{"formula": "barium manganese silicide (BaMnSi)", "sg": "P4/nmm", "case": "(001) surface plane", "xc": "r²SCAN", "surface energy σ [J/m²]": 0.18}